Computed values

(101)-oriented alpha-cristobalite SiO2 with 4.9 Q3 Si-OH surface sites per nm², band of the umbrella of CH3 bonded to Si (3 modes per cell) at the reacting site before the step O-SiMe3* + BCl3 → O-BCl2* + SiMe3Cl (earlier: SiMe3(NMe2) binds at O-H and loses NMe2 as HNMe2), 1.6 nm² cell by DFT (PBEsol) (remark: not checked against measurements) => surface-normal component of the infrared intensity per cell 21 km/mol
β-Si3N4(0001) with 6.0 NH2/nm² and 6.0 NH/nm², band of the scissor of NH2 bonded to Hf and Si (mixed with the scissor of NH2 bonded to Hf; scissor of NH2 bonded to Si; 2 modes per cell) at the reacting site before the step N-H* + N-Hf(NH2)3* → (N)2Hf(NH2)2* + NH3 (earlier: HfCl4 binds at N-H and loses Cl as HCl, then NH3 replaces the grafted group's Cl with NH2, releasing HCl (three times)), 1.5 nm² cell by rev-vdW-DF2 (remark: not checked against measurements) => surface-normal component of the infrared intensity per cell 2.9 km/mol
bare Ir(111), band of the umbrella of CH3 bonded to Si (3 modes per cell) at the reacting site before the step Cl* + SiMe3* → SiMe3Cl (earlier: SiMe3Cl dissociates at its bond to Cl), 1.0 nm² cell by rev-vdW-DF2 (remark: not checked against measurements) => surface-normal component of the infrared intensity per cell 2.6 km/mol
Si(110) with adsorbed H covering the rest of the surface, band of the Si-H stretch of SiH bonded to three Si (mixed with the As-H stretch of AsH2 bonded to Si; 3 modes per cell) at the reacting site after the step AsH3(g) → AsH2* + H* (at two bonded surface atoms (bare Si and bare Si)), 1.3 nm² cell by DFT (PBEsol) (remark: not checked against measurements; the product may have lower forms) => surface-normal component of the infrared intensity per cell 15 km/mol
bare Mo(110), band of the symmetric Mo-C stretch of CH3 bonded to three Mo (one mode per cell) at the reacting site after the step OMe* → O* + CH3* (earlier: OMe is adsorbed alone), 1.1 nm² cell by DFT (PBEsol) (remark: not checked against measurements; the product may have lower forms) => surface-normal component of the infrared intensity per cell 0.2 km/mol
hydroxylated α-Al2O3(0001), with 15.3 bridging OH per nm², band of the O-H stretch of hydrogen-bonded OH bonded to two Al and Ti (the lower in wavenumber of 2 such; one mode per cell) at the reacting site after the step O-SiMe3* + TiCl4 → O-TiCl3* + SiMe3Cl (earlier: SiMe3(NMe2) binds at O-H and loses NMe2 as HNMe2), 1.4 nm² cell by r2SCAN+rVV10 (remark: not checked against measurements; the product may have lower forms) => surface-normal component of the infrared intensity per cell 3.7 km/mol
amorphous InGaZnO4 surface model (OH coverage = 6.9 nm⁻²), band of the C-C stretch of CH3 bonded to C (the lower in wavenumber of 2 such; 2 modes per cell) at the reacting site before the step O-SiH2(NEt2)* + H2O → O-SiH2(OH)* + HNEt2 (earlier: SiH2(NEt2)2 binds at O-H and loses NEt2 as HNEt2), 1.2 nm² cell by DFT (PBEsol) (remark: not checked against measurements; one small patch, and a learned potential made the glass) => surface-normal component of the infrared intensity per cell 0.5 km/mol